Calculated properties

We ran G0W0@ωB97X-D3(BJ)//ωB97X-D3(BJ) on gaseous Co(acac)(C2H4) (name: (acetylacetonato)(ethylene)cobalt) (remark: not checked against measurements) and found that its E_B of occupied level 25 (numbered from the HOMO, degenerate levels grouped) is 13.9 eV, its E_B of occupied level 26 (numbered from the HOMO, degenerate levels grouped) is 14.2 eV, its E_B of occupied level 27 (numbered from the HOMO, degenerate levels grouped) is 14.2 eV, its E_B of occupied level 28 (numbered from the HOMO, degenerate levels grouped) is 14.4 eV, its E_B of occupied level 29 (numbered from the HOMO, degenerate levels grouped) is 14.7 eV and its E_B of occupied level 30 (numbered from the HOMO, degenerate levels grouped) is 14.7 eV.
We ran r2SCAN+rVV10 on a single P adatom on Ru(10-10) (remark: this method missed its lab check on barriers; the slab's magnetism may be an artefact) and found that its adatom migration barrier for hopping in the most favorable direction is 0.694 eV.
When N_i–Ge_Ga in wurtzite gallium mononitride (P63mc) (net spin 2 μB at charge +2 and 1 μB at charge +1) is calculated with HSE06 + one-dimensional multiphonon theory (remark: the pair isn't bound at some charges; the carrier changes its orbital on the way; from an extrapolated curve; other routes probably dominate; such values missed their lab check badly, and real capture can be far faster), the electron capture cross section by direct multiphonon emission at 300 K for the defect in charge state +2 is 1.1e-18 cm², the electron capture cross section by direct multiphonon emission at 150 K for the defect in charge state +2 is 3.8e-19 cm², the electron capture cross section by direct multiphonon emission at 450 K for the defect in charge state +2 is 3.7e-18 cm², the direct multiphonon electron capture coefficient at 300 K for the defect in charge state +2 is 2.8e-11 cm³/s and the activation energy of the electron capture cross-section near 300 K, charge state +2 is 0.07 eV.
We ran r2SCAN+rVV10 on an O vacancy near the interface of amorphous Al2O3 on single-layer WSe2 (4.3 Å into the amorphous Al2O3 from interface 2, at a site bonded to 3 Al) (remark: one site in one model; one charge is only metastable; the glass itself may hold the carrier; includes a wider rearrangement of the stack; the defect moves or rebonds away from this site; not converged with the cell's size; a lower structure may be missing; the same calculation in HSE06 missed its lab check) and found that its ε(+2/0) − E_VBM (monolayer WSe2) is 1.91 eV.
When tin cluster containing 5 atoms, supported on platinum(111) (unreacted with the surface) is calculated with r2SCAN+rVV10 (remark: this method missed its lab check; the program warned about an electronic state), the energy change on going from the flat-lying to the heaped or upright form is 2.45 eV.
When In migration by the vacancy mechanism in TiN (Fm-3m) (on N's site, paired with a vacancy of N, rich limits set by the pure elements or spontaneous vacancies, ignoring other compounds) is calculated with DFT (r2SCAN) (remark: this method missed its lab check; an upper bound; diffusion in real samples may be far faster), the activation energy of diffusion with equilibrium vacancies, Ti-rich is 3.01 eV and the activation energy of diffusion with equilibrium vacancies, N-rich is 5.22 eV.
We ran HSE06-D3(BJ)//r2SCAN+rVV10 with a CCSD(T) cluster correction on the etch step (*Ge)GeH2F + HCl(g) → *GeH + GeH2ClF(g) (HCl breaking the last Ge-Ge back bond) on slab of Ge(111) whose top-layer atoms are each capped with one H (1.25 nm² cell) (remark: r2SCAN+rVV10 missed its lab check on barriers) and found that its ΔE‡ relative to the adsorbed reactants is 1.77 eV, its ΔE_TS vs. isolated reactants is 1.47 eV and its reverse barrier from the adsorbed products is 1.77 eV.
We ran r2SCAN+rVV10 on a Si atom (bonded to 3 C and N) of intact adsorbed SiMe3(NMe2) on clean β-Si3N4(10-10) surface (coverage 0.76 per nm²) (remark: a bond of the surface opens) and found that its distance from Si to its nearest bonded C neighbour is 1.84 Å, its longest Si-C bond distance is 1.87 Å, its interatomic distance between bonded Si and N atoms is 1.90 Å and its height z (z = 0 at the top heavy atom of the adsorbate-free surface) is 3.3 Å.
We ran HSE06 ΔSCF on an O atom (bonded to 3 Si at 1.69 to 1.78 Å; 4.2 Å from the defect's centre; 6.3 Å into the amorphous SiO2 from the other interface) at an O vacancy (charge +2; 3.0 Å into the amorphous SiO2 from the interface) in a stack of orthorhombic-phase (100) Hf0.5Zr0.5O2 on top of a-SiO2 (remark: atoms' shifts narrowly missed their lab check; one small model of the interface; the alloy is an ordered stand-in) and found that its O 1s binding energy shift with respect to the same atom without the defect is 3.34 eV.
When the band of the O-H stretch of weakly hydrogen-bonded OH bonded to two Al (the highest in wavenumber of 3 such; 2 modes per cell) at the reacting site after the step Ru(dmbd)(CO)3 → Ru(dmbd)(CO)2* + CO (dmbd = 2,3-dimethylbutadiene) on hydroxylated α-Al2O3(0001), with 15.3 bridging OH per nm² (1.4 nm² cell) is calculated with DFT-PBEsol (remark: not checked against measurements; the product may have lower forms), the IR intensity per cell from the dynamic dipole normal to the surface is 67 km/mol.
When Rh on Hf's site in HfZrO4 (Pc) (net spin 0 μB at charge -1 and 1 μB at charge -2) is calculated with HISS (remark: this method missed its lab check), the trap level E_t − E_v (2-/-) is 4.05 eV and the trap depth E_c − E_t (2-/-) is 2.45 eV.
When Y-doped monoclinic Hf0.25Zr0.75O2 (P21/c) with Y on 12.5% of cation sites and charge-compensating vacancies on 3.12% of O sites (stress-free, one quasi-random Zr21Hf7Y4O62 cell) is calculated with DFT (r2SCAN) (remark: not checked against measurements; a more distorted form of the stress-free polar phase is lower), the ΔE relative to the polar Pca2_1 phase is -47.4 meV per formula unit.